{"formula": "Ti at the Σ5 (210)[001] symmetric tilt grain boundary in bcc W", "case": "most stable site, one solute atom per 0.90 nm²", "xc": "r2SCAN meta-GGA", "shortest Ti-W distance from the solute [Å]": 2.76, "Bader charge of the Ti solute [e]": 1.31, "Voronoi volume of the Ti solute [Å³]": 18.4}